{"compound": "HgRhF₆", "space_group": "R3̄", "system": "substitutional Sb impurity at the Hg site, on 1 of 4 sublattice sites", "method": "r²SCAN", "M_tot per cell [Bohr magnetons]": 3, "largest atomic spin magnetic moment [Bohr magnetons]": 0.587}
{"compound": "La₂C₂N₄O", "space_group": "C2/c", "system": "substitutional Br impurity at the O site, on 1 of 6 sublattice sites", "method": "vdW-DF-C09", "M_tot per cell [Bohr magnetons]": 1, "largest atomic spin magnetic moment [Bohr magnetons]": 0.198}